Computed values

crystal	space group	system	theory	remark	result
AlCdCuTe3	Cm	point defect Pb_Cu, 1/6 substitution	r2SCAN	doubtful	ΔE_sub 1.46 eV
δ-NW	P-6m2	point defect B_N, 1/18 substitution	HSE06	doubtful: the cells may differ in a second way, such as a distortion that only some of them made, so their differences needn't come from the stated change	ΔE_sub -2.02 eV
V5S4	I4/m	(101) surface, 11.8 Å film	r2SCAN+D3(BJ)-ATM	-	calculated bandgap energy 0.00 eV
MoSiV2	Ama2	neutral point defect v_Si, 32-atom cell, μi = μi(pure element)	PET-OMat-S (machine-learned potential)	-	formation enthalpy 4.66 eV
GaIr2Ti	I4/mmm	(100) face, 8.1 Å thick	optPBE-vdW	-	work function φ 4.65 eV
Cd7Se5Te3Zn	P3m1	neutral point defect V_Te (site 3 of 3), 48-atom cell, μi = μi(pure element)	MACE-MPA-0+D3(BJ) (machine-learned potential)	-	formation enthalpy 2.06 eV
La7Sr	Immm	-	PET-OMAD-S (machine-learned potential)	doubtful: it relaxed to a cell whose proportions differ from the given one's by over 8%	average volume per atom 35.7 A^3/atom
Cu2Si2U	I4/mmm	(100) face, 3.9 Å thick	r2SCAN	doubtful: the cell isn't fully relaxed	N(E) within ~0.2 eV of EF 0.596 states/eV per atom; spin polarisation in the vicinity of the Fermi level 61.34 %; maximum local spin moment 2.603 μ_B
PH4Br	P4/nmm	sheet, 3 layers	rVV10	-	EA 3.78 eV
Co3NiRh2	P3m1	(11-20) face, 7.7 Å thick	HSE06	-	N(E) within ~0.2 eV of EF 0.330 states/eV per atom; spin polarisation in the vicinity of the Fermi level -16.33 %; maximum local spin moment 2.234 μ_B
As2BaCdSr	Cmc21	(100) face, 6.7 Å thick	r2SCAN+D3(BJ)-ATM	-	surface energy γ 0.99 J/m^2
NiCuAl2	Fm-3m	-	HISS	-	N(E) within ~0.4 eV of EF 0.163 states/eV per atom